Calculated properties

HSE06+D3(BJ) predicts that InSb2Se (R3m) (remark: doubtful: it includes the strain energy of another functional's geometry) has a formation energy of -0.20 eV/atom.
MACE-MPA-0 (machine-learned potential) gives SnGeSi<sub>4</sub>N<sub>8</sub> (Pm, No. 6) a formation energy of -0.69 eV/atom.
PBEsol gives MgHg2S3 (Cm) a formation energy of -0.60 eV/atom.
r2SCAN predicts that Cs<sub>2</sub>ZnF<sub>5</sub> (P4/mmm, No. 123) has a formation energy of -2.53 eV/atom.
optB86b-vdW gives LaPt<sub>3</sub>B (P4mm, No. 99) a formation energy of -0.92 eV/atom.
vdW-DF-C09 gives SrCaLaFe3O9 (P3m1) (remark: doubtful: it includes the strain energy of another functional's geometry) a formation energy of -2.48 eV/atom.
PBEsol gives MgCo<sub>5</sub>Ga<sub>4</sub> (P4/mmm, No. 123) a formation energy of -0.26 eV/atom.
TM predicts that LaScPd<sub>10</sub>Ge<sub>4</sub> (C2/m, No. 12) (remark: doubtful: it includes the strain energy of another functional's geometry) has a formation energy of -0.63 eV/atom.
WC predicts that Mn2CuCoSe4 (P-42m) (remark: doubtful: it includes the strain energy of another functional's geometry) has a formation energy of -0.25 eV/atom.
r2SCAN predicts that VFe<sub>2</sub>Pt<sub>6</sub> (Fmmm, No. 69) (remark: doubtful) has a formation energy of -0.43 eV/atom.
N12 gives Sr<sub>4</sub>O<sub>3</sub> (P-43m, No. 215) a formation energy of -2.06 eV/atom.
HSE06 predicts that Mg<sub>2</sub>Cu<sub>2</sub>HfSiO<sub>8</sub> (C2/m, No. 12) (remark: doubtful: it includes the strain energy of another functional's geometry) has a formation energy of -2.29 eV/atom.
PBEsol gives Fe<sub>4</sub>AsP<sub>3</sub>Se<sub>4</sub> (P1, No. 1) a formation energy of -0.48 eV/atom.
PET-OMat-S (machine-learned potential) gives nickel(II) selenide (NiSe) (P-3m1, No. 164) (remark: doubtful: it includes the strain energy of another functional's geometry) a formation energy of -0.26 eV/atom. Measurements on NiSe (phase not stated) find a formation enthalpy of -0.306 eV/atom (298 K).
PET-OMat-S (machine-learned potential) gives Cu<sub>2</sub>ZnGeSe<sub>3</sub>Te (Amm2, No. 38) a formation energy of -0.30 eV/atom.
TM gives SbPS3 (Pmn21) (remark: doubtful: it includes the strain energy of another functional's geometry) a formation energy of -0.18 eV/atom.
PBEsol gives Fr<sub>3</sub>K<sub>2</sub>AgSbP (R3m, No. 160) a formation energy of -0.28 eV/atom.
r2SCAN+D3(BJ) predicts that TaIrGe (F-43m) has a formation energy of -0.68 eV/atom.
PET-OMAD-S (machine-learned potential) predicts that LaPt2Ga (P63/mmc) has a formation energy of -0.94 eV/atom.
r2SCAN+rVV10 gives a 2D sheet of yttrium(III) iodide (YI<sub>3</sub>) (R-3, No. 148) (1 layer) (remark: doubtful: it includes the strain energy of another functional's geometry) a formation energy of -1.86 eV/atom.
LDA gives Hf<sub>2</sub>ZrNbN<sub>4</sub> (R-3m, No. 166) (remark: doubtful: it includes the strain energy of another functional's geometry) a formation energy of -2.21 eV/atom.
HSE06 gives CuGeNO (Pmc2<sub>1</sub>, No. 26) (remark: doubtful: two programs disagree under PBEsol) a formation energy of -0.65 eV/atom.
MACE-MPA-0 (machine-learned potential) predicts that SrCaSO (I41md) has a formation energy of -2.42 eV/atom.
PBEsol predicts that Cu3NiTe2Se2 (Cmm2) has a formation energy of -0.08 eV/atom.